{"formula": "NaFe2Rh3O8", "sg": "P4332", "xc": "r2SCAN+U", "mass density [g/cm3]": 6.15, "decomposition energy (negative if stable) [meV per atom]": 44}
{"formula": "Na4NiO3", "sg": "Cc", "xc": "r2SCAN+U", "mass density [g/cm3]": 2.84, "decomposition energy (negative if stable) [meV per atom]": 72}
{"formula": "ZrTi4N4", "sg": "I4/m", "xc": "r²SCAN", "mass density [g/cm3]": 5.65, "decomposition energy (negative if stable) [meV per atom]": 46, "atomization energy per atom [eV/atom]": 6.61, "density of states at the Fermi level [per eV per atom]": 0.48}
{"formula": "Ba4Pt", "sg": "R-3m", "xc": "r2SCAN+rVV10", "mass density [g/cm3]": 4.68, "decomposition energy (negative if stable) [meV per atom]": 35, "atomization energy per atom [eV/atom]": 3.40, "density of states at the Fermi level [per eV per atom]": 0.69}
{"formula": "Ba2NSbSn", "sg": "R3m", "xc": "rev-vdW-DF2", "mass density [g/cm3]": 5.70, "decomposition energy (negative if stable) [meV per atom]": 230}
{"formula": "InS", "sg": "R-3m", "xc": "r2SCAN+rVV10", "mass density [g/cm3]": 4.61, "decomposition energy (negative if stable) [meV per atom]": 18, "atomization energy per atom [eV/atom]": 3.55, "lab value": "InS (orthorhombic, Pnnm): density = 5.2 g/cm³ (298 K)"}
{"formula": "NO5Zr4", "sg": "P-42m", "xc": "r²SCAN", "mass density [g/cm3]": 6.74, "decomposition energy (negative if stable) [meV per atom]": 115, "atomization energy per atom [eV/atom]": 7.28, "density of states at the Fermi level [per eV per atom]": 0.23}
{"formula": "Ca2Co3N3Sr", "sg": "Pmmm", "xc": "r²SCAN", "mass density [g/cm3]": 4.58, "decomposition energy (negative if stable) [meV per atom]": 5, "atomization energy per atom [eV/atom]": 4.50}
{"formula": "NbNpO6", "sg": "R-3", "xc": "r²SCAN", "mass density [g/cm3]": 5.99, "decomposition energy (negative if stable) [meV per atom]": 120, "atomization energy per atom [eV/atom]": 6.11}
{"formula": "Al14Ge2La6Sb19Sn18", "sg": "P-3m1", "xc": "PBEsol", "mass density [g/cm3]": 5.23, "decomposition energy (negative if stable) [meV per atom]": 49, "density of states at the Fermi level [per eV per atom]": 0.11}
{"formula": "alpha-O6SrTa2", "xc": "r²SCAN", "mass density [g/cm3]": 7.64, "decomposition energy (negative if stable) [meV per atom]": -30, "atomization energy per atom [eV/atom]": 7.16}
{"formula": "AgInS2", "sg": "R-3m", "xc": "r2SCAN+rVV10", "mass density [g/cm3]": 5.04, "decomposition energy (negative if stable) [meV per atom]": 38, "atomization energy per atom [eV/atom]": 3.51, "lab value": "AgInS2 (chalcopyrite, I-42d): density = 5 g/cm³ (X-ray)"}
{"formula": "Cd2MgSb2", "sg": "P42/nmc", "xc": "r2SCAN+rVV10", "mass density [g/cm3]": 5.48, "decomposition energy (negative if stable) [meV per atom]": 17, "atomization energy per atom [eV/atom]": 2.20}
{"formula": "C8TaTi7", "sg": "Fm-3m", "xc": "r²SCAN", "mass density [g/cm3]": 6.19, "decomposition energy (negative if stable) [meV per atom]": -2, "atomization energy per atom [eV/atom]": 7.33, "density of states at the Fermi level [per eV per atom]": 0.17}
{"formula": "AlLa3S7Ti", "sg": "P63", "xc": "r²SCAN", "mass density [g/cm3]": 4.27, "decomposition energy (negative if stable) [meV per atom]": 0, "atomization energy per atom [eV/atom]": 5.53}
{"formula": "MoSiTi2", "sg": "Ama2", "xc": "r²SCAN", "mass density [g/cm3]": 6.08, "decomposition energy (negative if stable) [meV per atom]": 94, "atomization energy per atom [eV/atom]": 5.40, "density of states at the Fermi level [per eV per atom]": 0.96}